crystal, symmetry, system, method, remark, result
4H-SiC (P63mc) at a substitutional Te doping level of 3.8×10²⁰/cm³ (0.781% of C lattice sites), -, "neutral dopants in a periodic supercell, hexagonal site with 4 Si neighbours, lattice fixed at the undoped host's r2SCAN values, site symmetry m, without spin-orbit coupling", LAK on r2SCAN geometries, "not checked against measurements; another form is close in energy, and other methods may prefer it", shift on doping of the fourth-lowest level into which the valence band edge splits 0.306 eV; spectral weight of the fourth-lowest level into which the valence band edge splits 14 %
N_O-H complex near the a-Al2O3/a-In3GaZn2O8 interface, -, at a depth of 2.4 Å in amorphous In3GaZn2O8 from interface 1, HISS, one site in one model; shallow levels aren't counted; the passivant doesn't stay bonded at the defect; includes a wider rearrangement of the stack; a more oxidized form may be more stable; its depth differs with its charge, "equilibrium trap charge state with E_F at E_v of a-In3GaZn2O8 6 e; q(E_F = E_CBM), a-In3GaZn2O8 0.00 e"
the reaction CH3CH2CH2CH3* → CH3CH2CH2CH2* + H* on Si/Ti-terminated C54-TiSi2(131) (axes a < b < c), -, -, rev-vdW-DF2, not checked against measurements, reaction energy with each species adsorbed separately 0.20 eV
amorphous In-Ga-O with In:Ga = 1:1, -, "Ga atom (bonded to 4 O; to 5 O without the defect; 2.53 Å from the defect) at an O vacancy with one H 2.1 Å away (charge -1; as H on metal; the missing O was bonded to 1 In and 2 Ga; the metals nearest to the vacant site are Ga at 1.4 Å, In at 1.7 Å, Ga at 2.5 Å, Ga at 3.4 Å and Ga at 3.4 Å)", DFT-r2SCAN, "such values missed their lab check; a learned potential made the glass; the structure isn't a minimum in HSE06; metals trap two of the electrons, and in HSE06 such forms are almost never as stable as charge +1", ⁷¹Ga quadrupole coupling constant (C_Q) 29.0 MHz; η (EFG) 0.68
polar Pca2₁ phase of HfO2 with 3.12 cat.% Al and H on 1.56% of anion sites, -, "stress-free cell, one SQS of composition Hf31AlO63H, uniform +P to -P reversal, polar ↔ spacer layers", DFT (LDA), the same calculation in r2SCAN+rVV10 missed its lab check; another path to the same state is lower; real films switch at far lower fields, "intrinsic switching field from the maximum slope of the energy path, forward 21.6 MV/cm; backward intrinsic coercive field (maximum-slope estimate from the switching path) 18.8 MV/cm"
MoS2 monolayer missing one top S in every 16, -, "etch step XeF2(g) → F (held as an anion, near the surface but with no covalent bond to it) + F (on 3 Mo) + Xe (near the surface, with no covalent bond to it) (XeF2 breaking its Xe-F bond), 1.40 nm² supercell", HSE06-D3(BJ)//r2SCAN+rVV10, not checked against measurements; its electronic state is in doubt, reaction energy from separated reactants to product -2.17 eV
amorphous In-Ga-O with In:Ga = 3:1, -, "O atom (bonded to 3 In; 3.37 Å from the defect) at interstitial H (charge -1; as a hydroxyl; nearest metals Ga at 2.3 Å, In at 2.6 Å, In at 2.8 Å, Ga at 3.0 Å and In at 3.3 Å)", LAK on r2SCAN geometries, "such values missed their lab check; a learned potential made the glass; the structure isn't a minimum in HSE06; it may ionize in a larger cell; metals trap two of the electrons, and in HSE06 such forms are almost never as stable as charge +1; includes a lasting rearrangement of the glass", ¹⁷O quadrupole coupling constant (C_Q) 3.82 MHz
volume diffusion of boron in copper, -, -, RPBE, the same calculation in r2SCAN missed its lab check, migration barrier of interstitial B 0.88 eV
TaN (tantalum nitride), Fm-3m, "unsupported (100) film with a thickness of 3.08 nm, made, at 300 K, for charge transport in the [001] direction in a slab of 14 atomic planes", DFT-r2SCAN, not checked against measurements; partly reconstructed from the ideal cut, ballistic conductance per unit width G/W 51.1 G₀/nm; ballistic conductance normalised to cross-sectional area 1.29 ×10¹⁵ S/m²; ballistic conductance per unit area normalised by its bulk value 0.866; conductivity relative to bulk at the same constant relaxation time 0.760
interstitial H near the orthorhombic Hf0.5Zr0.5O2(100)/amorphous Al2O3 interface, -, "6.4 Å from interface 1 on the orthorhombic Hf0.5Zr0.5O2 side, q = +1: bonded to 1 O, q = -1: bonded to 1 Hf and 2 Zr", DFT-r2SCAN, "one site in one model; the H stays a proton, with its electrons on the stack's own atoms; the same calculation in HSE06 missed its lab check", effective correlation energy U for defect charge q = 0 -2.44 eV
"hydroxylated α-Al2O3(0001), with 5.1 terminal OH and 5.1 bridging OH per nm²", -, "surface Al atom (bonded to 3 O, and to Cl of the adsorbate; 1.7 Å below the adsorbate-free surface's top heavy atom) beside reacted SiH2Cl2 (split into ClH3OSi (with OH from the slab, with no bond to the surface) and Cl (on Al)), coverage 0.73 per nm²", HSE06 ΔSCF on r2SCAN+rVV10 geometries, "its lab check passed, but had no case like this; other products may be lower", ΔE_B(Al 2p3/2) relative to the substrate line 0.07 eV
Al(Me-amd)(C2H5) adsorbed on Ni2Al3(10-11) with Al termination, -, "Me-amd: N,N'-dimethylacetamidinate", rev-vdW-DF2, -, longest intra-adsorbate C-N bond length 1.55 Å